{"formula": "amorphous In-Ga mixed oxide with a molar In-to-Ga ratio of 1:1", "case": "Ga atom (bonded to 5 O; 3.94 Å from the defect) at an O vacancy with one H 3.2 Å away (charge -1; as H on metal; the missing O was bonded to 1 In and 2 Ga; the metals nearest to the vacant site are In at 1.7 Å, Ga at 1.7 Å, Ga at 2.2 Å, Ga at 2.6 Å and Ga at 3.5 Å)", "xc": "r²SCAN", "remark": "not checked against measurements; a learned potential made the glass; metals trap two of the electrons, and in HSE06 such forms are almost never as stable as charge +1; includes a lasting rearrangement of the glass; without the cell's charged background, about 0.2 eV higher per unit of positive charge; with the core hole its sign may differ", "initial-state Ga 1s binding-energy shift (relative to its element's mean in the defect-free film) [eV]": 0.20, "initial-state Ga 1s binding-energy shift (relative to the same atom without the defect) [eV]": 0.15}